Calculated properties

gaseous MoHF2, name: difluorohydridomolybdenum
functional: binary-encounter-Bethe (BEB) theory on Hartree-Fock orbitals with an ωB97M-V threshold
remark: not checked against measurements; Hartree-Fock's electronic state may differ from DFT's
Maxwellian electron-impact ionization rate coefficient at T$_e$ = 2 eV: 1.2e-16 m³/s
Maxwellian electron-impact ionization rate coefficient at T$_e$ = 3 eV: 9.5e-16 m³/s
Maxwellian electron-impact ionization rate coefficient at T$_e$ = 5 eV: 6.5e-15 m³/s
Maxwellian electron-impact ionization rate coefficient at T$_e$ = 10 eV: 3.7e-14 m³/s

gaseous GaCl2(OH), name: dichloro(hydroxo)gallium
functional: binary-encounter-Bethe (BEB) theory on Hartree-Fock orbitals with an ωB97M-V threshold
remark: not checked against measurements
Maxwellian electron-impact ionization rate coefficient at T$_e$ = 2 eV: 1.1e-16 m³/s
Maxwellian electron-impact ionization rate coefficient at T$_e$ = 3 eV: 1.2e-15 m³/s
Maxwellian electron-impact ionization rate coefficient at T$_e$ = 5 eV: 1e-14 m³/s
Maxwellian electron-impact ionization rate coefficient at T$_e$ = 10 eV: 6.1e-14 m³/s

gaseous CHF2CH2, name: 2,2-difluoroethyl radical
functional: binary-encounter-Bethe (BEB) theory on Hartree-Fock orbitals with an ωB97M-V threshold
remark: not checked against measurements
Maxwellian electron-impact ionization rate coefficient at T$_e$ = 2 eV: 5.7e-17 m³/s
Maxwellian electron-impact ionization rate coefficient at T$_e$ = 3 eV: 5.2e-16 m³/s
Maxwellian electron-impact ionization rate coefficient at T$_e$ = 5 eV: 4.2e-15 m³/s
Maxwellian electron-impact ionization rate coefficient at T$_e$ = 10 eV: 2.8e-14 m³/s

gaseous MgFCl, name: chlorofluoromagnesium
functional: binary-encounter-Bethe (BEB) theory on Hartree-Fock orbitals with an ωB97M-V threshold
remark: not checked against measurements
Maxwellian electron-impact ionization rate coefficient at T$_e$ = 2 eV: 1e-16 m³/s
Maxwellian electron-impact ionization rate coefficient at T$_e$ = 3 eV: 1.1e-15 m³/s
Maxwellian electron-impact ionization rate coefficient at T$_e$ = 5 eV: 7.9e-15 m³/s
Maxwellian electron-impact ionization rate coefficient at T$_e$ = 10 eV: 4.4e-14 m³/s

gaseous Ge(OMe)4, name: tetramethoxygermane
functional: binary-encounter-Bethe (BEB) theory on Hartree-Fock orbitals with an ωB97M-V threshold
remark: not checked against measurements
Maxwellian electron-impact ionization rate coefficient at T$_e$ = 2 eV: 2.8e-16 m³/s
Maxwellian electron-impact ionization rate coefficient at T$_e$ = 3 eV: 2.6e-15 m³/s
Maxwellian electron-impact ionization rate coefficient at T$_e$ = 5 eV: 1.9e-14 m³/s
Maxwellian electron-impact ionization rate coefficient at T$_e$ = 10 eV: 1.1e-13 m³/s

gaseous BeO, name: beryllium monoxide
functional: binary-encounter-Bethe (BEB) theory on Hartree-Fock orbitals with an ωB97M-V threshold
remark: not checked against measurements
Maxwellian electron-impact ionization rate coefficient at T$_e$ = 2 eV: 2e-16 m³/s
Maxwellian electron-impact ionization rate coefficient at T$_e$ = 3 eV: 1.4e-15 m³/s
Maxwellian electron-impact ionization rate coefficient at T$_e$ = 5 eV: 8e-15 m³/s
Maxwellian electron-impact ionization rate coefficient at T$_e$ = 10 eV: 3.5e-14 m³/s

gaseous BF3(PMe3), name: trifluoro(trimethylphosphine)boron
functional: binary-encounter-Bethe (BEB) theory on Hartree-Fock orbitals with an ωB97M-V threshold
remark: not checked against measurements
Maxwellian electron-impact ionization rate coefficient at T$_e$ = 2 eV: 1.3e-16 m³/s
Maxwellian electron-impact ionization rate coefficient at T$_e$ = 3 eV: 1.3e-15 m³/s
Maxwellian electron-impact ionization rate coefficient at T$_e$ = 5 eV: 1.1e-14 m³/s
Maxwellian electron-impact ionization rate coefficient at T$_e$ = 10 eV: 7.6e-14 m³/s

gaseous LuH3, name: lutetium trihydride
functional: binary-encounter-Bethe (BEB) theory on Hartree-Fock orbitals with an ωB97M-V threshold
remark: not checked against measurements; Hartree-Fock's electronic state may differ from DFT's
Maxwellian electron-impact ionization rate coefficient at T$_e$ = 2 eV: 3.7e-16 m³/s
Maxwellian electron-impact ionization rate coefficient at T$_e$ = 3 eV: 2.6e-15 m³/s
Maxwellian electron-impact ionization rate coefficient at T$_e$ = 5 eV: 1.4e-14 m³/s
Maxwellian electron-impact ionization rate coefficient at T$_e$ = 10 eV: 5.7e-14 m³/s

gaseous TeOF4, name: tetrafluorooxotellurium
functional: binary-encounter-Bethe (BEB) theory on Hartree-Fock orbitals with an ωB97M-V threshold
remark: not checked against measurements
Maxwellian electron-impact ionization rate coefficient at T$_e$ = 2 eV: 3e-17 m³/s
Maxwellian electron-impact ionization rate coefficient at T$_e$ = 3 eV: 3.9e-16 m³/s
Maxwellian electron-impact ionization rate coefficient at T$_e$ = 5 eV: 4e-15 m³/s
Maxwellian electron-impact ionization rate coefficient at T$_e$ = 10 eV: 3.1e-14 m³/s

gaseous Sn(allyl)2, name: bis(allyl)tin
functional: binary-encounter-Bethe (BEB) theory on Hartree-Fock orbitals with an ωB97M-V threshold
remark: not checked against measurements
Maxwellian electron-impact ionization rate coefficient at T$_e$ = 2 eV: 1.3e-15 m³/s
Maxwellian electron-impact ionization rate coefficient at T$_e$ = 3 eV: 7.4e-15 m³/s
Maxwellian electron-impact ionization rate coefficient at T$_e$ = 5 eV: 3.6e-14 m³/s
Maxwellian electron-impact ionization rate coefficient at T$_e$ = 10 eV: 1.6e-13 m³/s

gaseous ScS, name: scandium monosulfide
functional: binary-encounter-Bethe (BEB) theory on Hartree-Fock orbitals with an ωB97M-V threshold
remark: not checked against measurements; Hartree-Fock's electronic state may differ from DFT's
Maxwellian electron-impact ionization rate coefficient at T$_e$ = 2 eV: 1.7e-15 m³/s
Maxwellian electron-impact ionization rate coefficient at T$_e$ = 3 eV: 8.2e-15 m³/s
Maxwellian electron-impact ionization rate coefficient at T$_e$ = 5 eV: 3.3e-14 m³/s
Maxwellian electron-impact ionization rate coefficient at T$_e$ = 10 eV: 1.1e-13 m³/s

gaseous Zr(OtBu), name: (tert-butoxo)zirconium
functional: binary-encounter-Bethe (BEB) theory on Hartree-Fock orbitals with an ωB97M-V threshold
remark: not checked against measurements; Hartree-Fock's electronic state may differ from DFT's
Maxwellian electron-impact ionization rate coefficient at T$_e$ = 2 eV: 3.1e-15 m³/s
Maxwellian electron-impact ionization rate coefficient at T$_e$ = 3 eV: 1.2e-14 m³/s
Maxwellian electron-impact ionization rate coefficient at T$_e$ = 5 eV: 4.5e-14 m³/s
Maxwellian electron-impact ionization rate coefficient at T$_e$ = 10 eV: 1.6e-13 m³/s

gaseous Hf(OMe)4(NHMe2), name: (dimethylamine)tetramethoxohafnium
functional: binary-encounter-Bethe (BEB) theory on Hartree-Fock orbitals with an ωB97M-V threshold
remark: not checked against measurements; Hartree-Fock's electronic state may differ from DFT's
Maxwellian electron-impact ionization rate coefficient at T$_e$ = 2 eV: 6.3e-16 m³/s
Maxwellian electron-impact ionization rate coefficient at T$_e$ = 3 eV: 5e-15 m³/s
Maxwellian electron-impact ionization rate coefficient at T$_e$ = 5 eV: 3.4e-14 m³/s
Maxwellian electron-impact ionization rate coefficient at T$_e$ = 10 eV: 1.9e-13 m³/s

gaseous Ir(allyl)2, name: bis(allyl)iridium
functional: binary-encounter-Bethe (BEB) theory on Hartree-Fock orbitals with an ωB97M-V threshold
remark: not checked against measurements; its ionization threshold is unsure; Hartree-Fock's electronic state may differ from DFT's
Maxwellian electron-impact ionization rate coefficient at T$_e$ = 2 eV: 9.1e-16 m³/s
Maxwellian electron-impact ionization rate coefficient at T$_e$ = 3 eV: 5.9e-15 m³/s
Maxwellian electron-impact ionization rate coefficient at T$_e$ = 5 eV: 3.3e-14 m³/s
Maxwellian electron-impact ionization rate coefficient at T$_e$ = 10 eV: 1.5e-13 m³/s

gaseous InMe(dmp), name: (3-dimethylaminopropyl)(methyl)indium
functional: binary-encounter-Bethe (BEB) theory on Hartree-Fock orbitals with an ωB97M-V threshold
remark: not checked against measurements
Maxwellian electron-impact ionization rate coefficient at T$_e$ = 2 eV: 1.8e-15 m³/s
Maxwellian electron-impact ionization rate coefficient at T$_e$ = 3 eV: 8.2e-15 m³/s
Maxwellian electron-impact ionization rate coefficient at T$_e$ = 5 eV: 3.8e-14 m³/s
Maxwellian electron-impact ionization rate coefficient at T$_e$ = 10 eV: 1.7e-13 m³/s

gaseous WCl4Br, name: bromotetrachlorotungsten
functional: binary-encounter-Bethe (BEB) theory on Hartree-Fock orbitals with an ωB97M-V threshold
remark: not checked against measurements; its ionization threshold is unsure; Hartree-Fock's electronic state may differ from DFT's
Maxwellian electron-impact ionization rate coefficient at T$_e$ = 2 eV: 3.3e-16 m³/s
Maxwellian electron-impact ionization rate coefficient at T$_e$ = 3 eV: 3.1e-15 m³/s
Maxwellian electron-impact ionization rate coefficient at T$_e$ = 5 eV: 2.3e-14 m³/s
Maxwellian electron-impact ionization rate coefficient at T$_e$ = 10 eV: 1.3e-13 m³/s